Calculated properties

An O atom (bonded to 3 In and 1 Ga at 1.96 to 2.25 Å) in amorphous In-Ga-O with In:Ga = 1:1 (defect-free, quenched sample 7) was studied in HSE06 on r²SCAN geometries (remark: such values missed their lab check; a learned potential made the glass), where its ¹⁷O quadrupolar coupling constant C_Q equals -1.86 MHz.
An O atom (bonded to 1 Ga and 2 Zn; 3.52 Å from the defect) at an O vacancy (charge 0; the missing O was bonded to 2 Ga and 1 Zn; nearest metals Ga at 1.4 Å, Zn at 1.9 Å, Ga at 2.0 Å, Ga at 3.3 Å and Ga at 3.4 Å) in amorphous Ga-Zn-O with Ga:Zn = 1:1 was studied in LAK on r²SCAN geometries (remark: such values missed their lab check; a learned potential made the glass), where its ¹⁷O quadrupolar coupling constant C_Q equals 5.07 MHz.
An O atom (bonded to 1 Ga and 2 Zn; 3.31 Å from the defect) at an O vacancy holding one H (charge -1; as H on metal; the missing O was bonded to 1 Ga and 3 Zn; nearest metals Zn at 1.8 Å, Zn at 1.9 Å, Zn at 1.9 Å, Ga at 2.3 Å and Zn at 3.2 Å) in amorphous Ga-Zn-O with Ga:Zn = 1:2 was studied in HSE06 on r²SCAN geometries (remark: such values missed their lab check; a learned potential made the glass; metals trap two of the electrons, and in HSE06 such forms are almost never as stable as charge +1), where its ¹⁷O quadrupolar coupling constant C_Q equals -3.75 MHz.
Within HSE06 on r²SCAN geometries, an O atom (bonded to 2 Ga and 1 Zn; 3.19 Å from the defect) at an O vacancy with one H 2.9 Å away (charge -1; as H on metal; the missing O was bonded to 3 Ga; the metals nearest to the vacant site are Ga at 1.5 Å, Ga at 1.6 Å, Ga at 2.1 Å, Ga at 3.1 Å and Ga at 3.5 Å) in amorphous Ga-Zn-O with Ga:Zn = 5:1 (remark: such values missed their lab check; a learned potential made the glass; metals trap two of the electrons) is found to have a ¹⁷O quadrupolar coupling constant C_Q of 4.85 MHz.
Within HSE06 on r²SCAN geometries, an O atom (bonded to 2 Ga and 1 Zn at 1.83 to 1.99 Å) (the higher in coupling of 2 such) in non-crystalline In–Ga–Zn oxide with [In]:[Ga]:[Zn] = 1:4:1 (defect-free, quenched sample 7) (remark: such values missed their lab check; a learned potential made the glass) is found to have a ¹⁷O quadrupolar coupling constant C_Q of 6.47 MHz.
An O atom (bonded to 1 In, 1 Ga and 2 Zn; 1.74 Å from the defect) at an O vacancy (charge 0; the missing O was bonded to 1 Ga and 3 Zn; nearest metals Zn at 1.7 Å, Zn at 1.7 Å, Zn at 1.9 Å, Ga at 2.1 Å and Ga at 3.3 Å) in non-crystalline In–Ga–Zn oxide with [In]:[Ga]:[Zn] = 1:3:6 was studied in r2SCAN meta-GGA (remark: such values missed their lab check; a learned potential made the glass), where its ¹⁷O quadrupolar coupling constant C_Q equals 3.20 MHz and its asymmetry parameter of the nuclear quadrupole interaction equals 0.29.
Within LAK on r²SCAN geometries, an O atom (bonded to 3 Ga; 2.80 Å from the defect) at interstitial H (charge -1; as a hydroxyl; nearest metals Ga at 2.2 Å, Ga at 2.2 Å, Zn at 2.4 Å, Ga at 2.9 Å and Ga at 3.1 Å) in amorphous Ga-Zn oxide (Ga:Zn = 2:1) (remark: such values missed their lab check; a learned potential made the glass; metals trap two of the electrons) is found to have a ¹⁷O quadrupolar coupling constant C_Q of 4.35 MHz.
An O atom (bonded to 4 Zn; 3.25 Å from the defect) at an O vacancy (charge 0; the missing O was bonded to 4 Zn; nearest metals Zn at 1.7 Å, Zn at 1.7 Å, Zn at 1.8 Å, Zn at 2.4 Å and Zn at 3.2 Å) in amorphous In-Zn oxide (In:Zn = 1:5) was studied in HSE06 on r²SCAN geometries (remark: such values missed their lab check; a learned potential made the glass), where its ¹⁷O quadrupolar coupling constant C_Q equals -1.65 MHz.